Calculated properties

Hf2ZrGa3Al6 (space group Fmmm) (+1.6% biaxial strain in the (001) plane) was studied in DFT-r2SCAN, where its longest distance from Al to its first shell of neighbours equals 3.023 Å and its strain normal to the (001) plane equals -0.303 %.
InAl6Sb3As4 (space group C2/m) (at 8 GPa) was studied in DFT-r2SCAN, where its longest distance from Al to its first shell of neighbours equals 2.908 Å and its change in volume equals -8.530 %.
Within DFT-r2SCAN, Al2NP (space group Pmc2_1) (at 8 GPa) is found to have a longest distance from Al to its first shell of neighbours of 1.939 Å and a change in volume of -5.234 %.
Al2PSb (space group Pmc2_1) (+0.5% biaxial strain in the (001) plane) was studied in DFT-r2SCAN, where its longest distance from Al to its first shell of neighbours equals 2.673 Å and its strain normal to the (001) plane equals -0.219 %.
Within DFT-r2SCAN, CdInAlSe3Te (space group P1) (+1.2% uniaxial strain along [100]) is found to have a longest distance from Al to its first shell of neighbours of 2.631 Å and a mean transverse strain of -0.424 %.
Within DFT-r2SCAN, ScInAl2N4 (space group C2/m) (+1% biaxial strain in the (001) plane) is found to have a longest distance from Al to its first shell of neighbours of 2.134 Å and a strain normal to the (001) plane of -0.680 %.
In3AlP3As (space group Amm2) (-1.2% biaxial strain in the (010) plane) was studied in DFT-r2SCAN, where its longest distance from Al to its first shell of neighbours equals 2.470 Å and its strain normal to the (010) plane equals 0.841 %.
Ca2Mg2Au4AlGa (space group C222) (-3% biaxial strain in the (010) plane) was studied in DFT-r2SCAN, where its longest distance from Al to its first shell of neighbours equals 2.873 Å and its strain normal to the (010) plane equals 3.115 %.
Within DFT-r2SCAN, AlB4N5 (space group Imm2) (at 3 GPa) is found to have a longest distance from Al to its first shell of neighbours of 1.825 Å and a change in volume of -0.875 %.
Al2Se3 (space group Cc) (+2% biaxial strain in the (001) plane) was studied in DFT-r2SCAN, where its longest distance from Al to its first shell of neighbours equals 2.463 Å and its strain normal to the (001) plane equals -0.719 %.
Al3P2As (space group Imm2) (+0.8% biaxial strain in the (001) plane) was studied in DFT-r2SCAN, where its longest distance from Al to its first shell of neighbours equals 2.459 Å and its strain normal to the (001) plane equals -0.782 %.
Within DFT-r2SCAN, WAlO4 (space group Cmmm) (+1.2% biaxial strain in the (010) plane) is found to have a longest distance from Al to its first shell of neighbours of 1.923 Å and a strain normal to the (010) plane of -0.651 %.
InGa2AlSb4 (space group Amm2) (-1% biaxial strain in the (100) plane) was studied in DFT-r2SCAN, where its longest distance from Al to its first shell of neighbours equals 2.703 Å and its strain normal to the (100) plane equals 0.624 %.
Within DFT-HSE06, In4AlP4As (space group Imm2) (-1.5% biaxial strain in the (010) plane) is found to have a longest distance from Al to its first shell of neighbours of 2.466 Å and a strain normal to the (010) plane of 1.052 %.
Within DFT-HSE06, AlNbO4 (space group Pnc2) (+1.6% uniaxial strain along [100]) is found to have a longest distance from Al to its first shell of neighbours of 1.991 Å and a mean transverse strain of -0.391 %.
Co3Al2Ge2 (space group Immm) (+0.5% biaxial strain in the (100) plane) was studied in DFT-r2SCAN, where its longest distance from Al to its first shell of neighbours equals 3.003 Å and its strain normal to the (100) plane equals -0.353 %.
Al2BAs3 (space group Imm2) (+1% biaxial strain in the (100) plane) was studied in DFT-PBEsol, where its longest distance from Al to its first shell of neighbours equals 2.482 Å and its strain normal to the (100) plane equals -0.496 %.
NiAl3 (space group C2/m) (+1% uniaxial strain along [100]) was studied in DFT-r2SCAN, where its longest distance from Al to its first shell of neighbours equals 2.838 Å and its mean transverse strain equals -0.387 %.
Ga3AlAs2Sb2 (space group Pmm2) was studied in DFT-HSE06, where its longest distance from Al to its first shell of neighbours equals 2.630 Å.